First-principles data

HSE03 predicts that B2 InLa has a cell volume per atom of 30.7 Å³ per atom.

SevenNet-l3i5 (machine-learned potential) gives LaAuZn2Ga [#119] a cell volume per atom of 20.6 Å³ per atom.

DFT (PBEsol) predicts that RuCuBi2O6 [#146] (6 GPa) (remark: not the ground state) has a cell volume per atom of 11.7 Å³ per atom.

DFT (PBEsol) predicts that Ge2SnTe2S2 [#8] has a cell volume per atom of 24.9 Å³ per atom.